Computed values

1. La$_{2}$Rh$_{2}$Ga(1 1 -1) (C2/c, No. 15): PET-MAD, on structures that it relaxed and DFT didn't (remark: on (11−1), nearest to La and Rh) barrier to splitting adsorbed N2 by a learned potential, which relaxed the structures 1.15 eV, transition-state energy for splitting N2 by a learned potential, which relaxed the structures -0.31 eV